slab model of the monoclinic ZrO2 (-111) surface (P21/c, free-standing, 6 cation layers), with 2 H2O taken up on each face, doped with 1 Sr for Zr and 1 O vacancy per 44 Å² cell, dopants in the outermost cation layer by one-shot HSE06 on r2SCAN+rVV10 orbitals and geometries (remark: not checked against measurements; includes a lasting rearrangement of the host; sensitive to the arrangement of H; the k-mesh can miss a band edge) -> ionisation energy (face near the dopants) 6.53 eV, ionisation energy (far face) 7.37 eV, electron affinity (face near the dopants) 1.14 eV, electron affinity (far face) 1.98 eV, theoretical band gap (counting any surface states) 5.39 eV
a free-standing (011) film of 5 cation layers cut from polar orthorhombic (Pmn21) HfO2, indexed on a 3.4 × 5.1 × 3.8 Å cell, with 2 × (O replaced by NH) on each face per 43 Å² cell by r2SCAN+rVV10 (remark: not checked against measurements; it may have no barrier to the lower form; sensitive to the arrangement of H; only metastable; the k-mesh can miss a band edge) -> ionisation energy (polarization's positive face) 3.57 eV, ionisation energy (polarization's negative face) 5.74 eV, electron affinity (polarization's positive face) 1.58 eV, electron affinity (polarization's negative face) 3.75 eV, theoretical band gap (counting any surface states) 1.99 eV
isolated slab of 4 cation layers cleaved from bulk rutile GeO2 (P42/mnm) along the (110) plane, 2×1 cell, with 2 NH3 taken up on each face per 36 Å² cell by one-shot HSE06 on r2SCAN+rVV10 orbitals and geometries (remark: this method missed its lab check; sensitive to the arrangement of H; the k-mesh can miss a band edge) -> ionisation energy (from the bulk band edge, mean of both faces) 6.77 eV
a free-standing (001) film of 6 cation layers cut from monoclinic (P21/c) HfO2, 2×1 cell, bare, doped with 1 Be for Hf and 1 O vacancy per 53 Å² cell, dopants in the outermost cation layer by r2SCAN+rVV10 (remark: not checked against measurements; the k-mesh can miss a band edge) -> ionisation energy (face near the dopants) 7.11 eV, ionisation energy (far face) 7.30 eV, electron affinity (face near the dopants) 3.02 eV, electron affinity (far face) 3.22 eV, theoretical band gap (counting any surface states) 4.08 eV
isolated SnO2(001) slab of 4 cation planes built from the α-PbO2-like Pbcn phase, indexed on a 4.7 × 5.7 × 5.2 Å cell, bare by r2SCAN+rVV10 (remark: the same calculation in HSE06 missed its lab check; it may have no barrier to the lower form; only metastable; the k-mesh can miss a band edge) -> ionisation energy (from the bulk band edge, mean of both faces) 8.47 eV
slab model of the monoclinic ZrO2 (010) surface (P21/c, free-standing, 5 cation layers), bare by r2SCAN+rVV10 (remark: not checked against measurements; the k-mesh can miss a band edge) -> ionisation energy (mean of both faces) 8.04 eV, electron affinity (mean of both faces) 4.45 eV
substrate-free Hf0.5Zr0.5O2 film 8 cation layers thick, cut parallel to the (112) plane of the tetragonal P42/nmc crystal, indexed on a 3.6 × 3.6 × 5.2 Å cell, Hf and Zr in alternate planes, with 1 × (O replaced by 2 F) on each face per 37 Å² cell by one-shot HSE06 on r2SCAN+rVV10 orbitals and geometries (remark: not checked against measurements; it may have no barrier to the lower form; only metastable; the k-mesh can miss a band edge) -> ionisation energy (face with the higher vacuum level) 9.37 eV, ionisation energy (face with the lower vacuum level) 9.16 eV, electron affinity (face with the higher vacuum level) 3.63 eV, electron affinity (face with the lower vacuum level) 3.41 eV, theoretical band gap (counting any surface states) 5.75 eV
freestanding (100)-oriented HfO2 thin film 6 cation layers thick, cut from the ferroelectric orthorhombic Pca2_1 phase, polar axis c, 1×2 cell, bare, doped with 1 Ce for Hf per 51 Å² cell, dopants in the middle layers by r2SCAN+rVV10 (remark: not checked against measurements; the k-mesh can miss a band edge) -> ionisation energy (face with the higher vacuum level) 7.67 eV, ionisation energy (face with the lower vacuum level) 7.56 eV, electron affinity (face with the higher vacuum level) 5.75 eV, electron affinity (face with the lower vacuum level) 5.65 eV, theoretical band gap (counting any surface states) 1.92 eV